Compound  Symmetry  System  Theory  Remark  Top optical phonon [cm-1]
Cs2TiBr6  Fm-3m  -  GGA-PBEsol  without LO-TO splitting  249
Heusler MnCo2Si  Fm-3m  +1.5% biaxial strain in the (110) plane  r²SCAN  without LO-TO splitting  334
hexagonal GaInO3  -  under 3 GPa pressure  optPBE-vdW  without LO-TO splitting  647
NiRu2Hf3  No. 123  -  GGA-PBEsol  without LO-TO splitting  200
manganese aluminum (MnAl)  No. 221  biaxial ε_∥ = -1.6%, (110) plane  HSE  without LO-TO splitting  306
WMoS3Te  P3m1  on the lattice of WVS3Te  HSE06+D3(BJ)  without LO-TO splitting  485
Sc4Se3SCl4  No. 42  biaxial ε_∥ = +1%, (001) plane  HSE06+D3(BJ)  without LO-TO splitting  337
ScNa2O6I  No. 148  -  HSE  without LO-TO splitting  845
thallic phosphate (TlPO4)  No. 82  -  SG4  without LO-TO splitting  973
AgAuTi4  No. 65  -  GGA-PBEsol  without LO-TO splitting  300
PbPt4Ti4Si3  No. 121  -  PET-OMAD-S (machine-learned potential)  without LO-TO splitting  361
GeMo2SiSb2  No. 115  -  PET-OMat-S (machine-learned potential)  without LO-TO splitting  320
SrSiO3  Pm-3m  -0.8% uniaxial strain along [110]  r²SCAN  without LO-TO splitting  649
Pt7Mn  No. 225  -  HSE  not the ground state; without LO-TO splitting  211
Lu2SnN  R-3m  -  GGA-PBEsol  without LO-TO splitting  439
MgPtCuGa  F-43m  -  PET-OMAD-S (machine-learned potential)  without LO-TO splitting  298
ReTa5  No. 123  -  GGA-PBEsol  without LO-TO splitting  191
ZnCaP  No. 12  uniaxial [010] strain of +1%  HSE  without LO-TO splitting  285
TiVSiC3  No. 156  under 3 GPa pressure  r²SCAN  without LO-TO splitting  807
FeV2  No. 164  under 7.5 GPa pressure  HISS  without LO-TO splitting  349
L21 GaCo2Fe  -  biaxial ε_∥ = +0.8%, (001) plane  HSE03  without LO-TO splitting  256
RbCl2  No. 139  -  PBEsol+D4  without LO-TO splitting  357
CdHg4Se2Te3  No. 44  -  SOGGA  without LO-TO splitting  175
Ta6C5  No. 12  biaxial ε_∥ = -2%, (001) plane  SevenNet-l3i5 (machine-learned potential)  without LO-TO splitting  634
CuRuHfSi2  No. 119  -  r²SCAN  without LO-TO splitting  531
CeRbS2  No. 166  uniaxial [1-100] strain of +2.4%  r²SCAN  without LO-TO splitting  242
ZrIr2  Cmmm  -  r²SCAN  without LO-TO splitting  248
Heusler SnPd2Ti  No. 225  -  r²SCAN  without LO-TO splitting  180
SnZnBa2  No. 225  -  PBEsol+SOC  without LO-TO splitting  101
Si6CSn2Ge3  No. 5  biaxial ε_∥ = -1.6%, (001) plane  SevenNet-0 (machine-learned potential)  without LO-TO splitting  583
Bi2Au2O2SSe  No. 99  in the unit cell of Ag2Bi2O2SSe  rVV10  without LO-TO splitting  388
CsCl-type AlMo  -  -  DFT-LDA  without LO-TO splitting  329